adsorbate-free Cu(111), surface Cu atom (bonded to 9 Cu, and to Ru of the adsorbate; 0.2 Å below the adsorbate-free surface's top heavy atom) beside the adsorbed product of the step RuCp2 → Ru(C5H5)* + C5H5*, surface coverage 1.14 nm⁻²; r²SCAN+rVV10 (remark: the product may have lower forms); lower end of the Cu–Cu bond-length range 2.38 Å; d_max(Cu–Cu) 2.66 Å; interatomic distance of the Cu-Ru bond (substrate to adsorbate) 2.35 Å